{"formula": "Zr4V5", "sg": "I4/mmm", "case": "spins alternating (001) planes", "xc": "HSEsol", "theoretical energy gap [eV]": 0.00}
{"formula": "HfGe2", "sg": "Cmcm", "case": "+2% uniaxial strain along [001]", "xc": "r2SCAN", "density of states within about 0.2 eV of the Fermi energy [states/eV per atom]": 0.272, "E(ε) − E(0) [meV per atom]": 4.101, "tension-positive uniaxial stress [GPa]": 3.608}
{"formula": "ZrTi2SnTe8", "sg": "P2", "xc": "rev-vdW-DF2", "volume per atom [A^3/atom]": 29.4}
{"formula": "Mg4Ta4FeRu3Ni4", "sg": "P-43m", "xc": "r²SCAN+rVV10", "density of states within about 0.4 eV of the Fermi energy [states/eV per atom]": 0.629}
{"formula": "ordered Hg0.75Zn0.25Se", "sg": "Amm2", "case": "+1.5% biaxial strain in the (100) plane, other dimensions held", "xc": "HSE06", "theoretical energy gap [eV]": 0.20}
{"formula": "Na3VTe4", "sg": "R3m", "case": "at 6 GPa", "xc": "HSE06", "volume per atom [A^3/atom]": 25.3}
{"formula": "ordered Mg0.25Zn0.75Pd", "sg": "P4/mmm", "xc": "HSE06", "heat of formation [eV/atom]": -0.77}
{"formula": "Ti15Ru", "sg": "Pm-3m", "xc": "PBEsol", "density of states within about 0.4 eV of the Fermi energy [states/eV per atom]": 1.766}
{"formula": "AuCu2Mg", "sg": "I-4m2", "xc": "WC", "heat of formation [eV/atom]": -0.20}
{"formula": "Ba2FeF6", "sg": "I4/mmm", "case": "spins ferromagnetic", "measured": "Ba2FeF6 (I4/mmm): ordered moment = 3.46 μB (for Fe, 4.2 K)", "xc": "r2SCAN", "largest on-site spin moment [Bohr magnetons]": 3.689}
{"formula": "Hf5Mn4Cu", "sg": "P4/mmm", "xc": "LDA", "elastic modulus C13 [GPa]": 125.9, "elastic modulus C33 [GPa]": 249.3, "elastic modulus C44 [GPa]": 40.00, "largest on-site spin moment [Bohr magnetons]": 0.627, "spin-orbit-induced magnetic anisotropy energy (positive for an easy axis) [meV per atom]": -0.048, "MAE density (easy axis if positive) [MJ/m³]": -0.516}
{"formula": "Sn2TiS3Te3", "sg": "P3m1", "xc": "HSE06", "remark": "doubtful: it includes the strain energy of another functional's geometry", "heat of formation [eV/atom]": -0.48}